Formula	Space group	Method	Shortest distance from Al to its first shell of neighbours [Å]	Longest distance from Al to its first shell of neighbours [Å]
InAlSb2	Cm	GGA-PBEsol	2.647	2.696
Ru₃Co₂Al₅	P2/m, monoclinic	GGA-PBE	2.509	3.020
ordered In₀.₅Al₀.₅N	Cm, monoclinic	GGA-PBEsol	1.851	1.993
TiNbAl₆	C2/m, monoclinic	GGA-PBEsol	2.688	2.894
Co₂Au₂In₃Al₃	Pm, monoclinic	GGA-PBE	2.399	2.983
scandium aluminate	C2/c, monoclinic	r²SCAN	1.869	1.891
ordered In₀.₇₅Al₀.₂₅Sb	Pm, monoclinic	GGA-PBE	2.714	2.759
aluminum tantalate	C2/c, monoclinic	GGA-PBEsol	1.823	1.849
Ga₃AlB₂N₆	Cm, monoclinic	r²SCAN	1.786	1.891
In₅AlP₆	Cm, monoclinic	r²SCAN	2.375	2.428
InAl₃PAs₃	Pm, monoclinic	GGA-PBEsol	2.398	2.489
InGaAl₂N₄	Cm, monoclinic	GGA-PBE	1.883	1.980
Cu3Al5	Pm	GGA-PBE	2.565	2.956
Ga₆AlP₂As₅	Cm, monoclinic	GGA-PBE	2.393	2.478
InGaAl₂O₆	Cm, monoclinic	GGA-PBEsol	1.784	2.085
Ga₃Al₃NAs₅	Pm, monoclinic	GGA-PBEsol	1.922	2.422